Simulation summary

r²SCAN with semicore states run on In-Ga-Zn oxide (amorphous, 3:1:1 metal atomic ratio), In atom (bonded to 4 O at 2.02 to 2.11 Å), pristine structure from quench run 3 (remark: such values missed their lab check, which had only other elements; a learned potential made the glass) finished: QCC C_Q for In-115 = 249 MHz
r2SCAN meta-GGA run on amorphous In-Zn oxide (In:Zn = 5:1), In atom (bonded to 6 O at 2.12 to 2.48 Å), defect-free, quenched sample 1 (remark: such values missed their lab check, which had only other elements; a learned potential made the glass) finished: QCC C_Q for In-115 = 225 MHz, ηQ = 0.31
r2SCAN meta-GGA run on amorphous InGaZnO4 (cooled at 3 K/ps), In atom (neighbours O at 2.05, 2.07, 2.08, 2.20 and 2.29 Å; nearest metal Zn at 3.15 Å; 2.67 Å from the defect) at interstitial H (charge +1; as a hydroxyl; nearest metals In at 2.5 Å, In at 2.7 Å, In at 2.7 Å, Zn at 2.7 Å and Ga at 2.7 Å) (remark: such values missed their lab check, which had only other elements; a learned potential made the glass) finished: QCC C_Q for In-115 = 359 MHz, ηQ = 0.66
r2SCAN meta-GGA run on In-Ga-Zn oxide (amorphous, 2:2:1 metal atomic ratio), In atom (bonded to 6 O; to 5 O without the defect; 2.57 Å from the defect) at interstitial H (charge -1; as a hydroxyl; nearest metals Ga at 2.4 Å, In at 2.6 Å, In at 2.7 Å, In at 3.2 Å and In at 3.2 Å) (remark: such values missed their lab check, which had only other elements; a learned potential made the glass; metals trap two of the electrons, and in HSE06 such forms are almost never as stable as charge +1; includes a lasting rearrangement of the glass) finished: QCC C_Q for In-115 = 247 MHz, ηQ = 0.37
LAK on r²SCAN geometries run on amorphous In-Ga-Zn oxide (In:Ga:Zn = 1:3:2), In atom (bonded to 6 O at 2.10 to 2.34 Å), defect-free, quenched sample 3 (remark: such values missed their lab check, which had only other elements; a learned potential made the glass) finished: QCC C_Q for In-115 = 257 MHz
LAK on r²SCAN geometries run on In-Ga-Zn oxide (amorphous, 5:1:3 metal atomic ratio), In atom (bonded to 6 O; 2.89 Å from the defect) at interstitial H (charge -1; as a hydroxyl; nearest metals Zn at 2.5 Å, Zn at 2.6 Å, Zn at 2.6 Å, In at 2.9 Å and In at 2.9 Å) (remark: such values missed their lab check, which had only other elements; a learned potential made the glass; metals trap two of the electrons, and in HSE06 such forms are almost never as stable as charge +1; includes a lasting rearrangement of the glass) finished: QCC C_Q for In-115 = 136 MHz
HSE06 on r²SCAN geometries run on In-Ga-Zn oxide (amorphous, 2:1:1 metal atomic ratio), In atom (bonded to 5 O at 2.13 to 2.31 Å), pristine structure from quench run 5 (remark: such values missed their lab check, which had only other elements; a learned potential made the glass) finished: QCC C_Q for In-115 = 107 MHz
LAK on r²SCAN geometries run on a-InZnO (In:Zn = 1:1), In atom (bonded to 6 O at 2.11 to 2.54 Å), pristine structure from quench run 1 (remark: such values missed their lab check, which had only other elements; a learned potential made the glass) finished: QCC C_Q for In-115 = 247 MHz